Formula	Space group	Case	Theory	Remark	Result
lithium metatitanate	C2/c	neutral missing oxygen atom (VO) (site 1 of 2), periodic cell with 36 atoms	DFT-LDA	doubtful: the moment doesn't fit the electron count, so bands are partly filled on this k-mesh	total magnetization of the cell 1.06 Bohr magnetons; maximum local spin moment 0.194 Bohr magnetons
ordered ZnSe$_{0.5}$Te$_{0.5}$	I-42d	-	Stillinger-Weber (force field)	without LO-TO splitting	highest-frequency Γ mode without LO–TO splitting 318 1/cm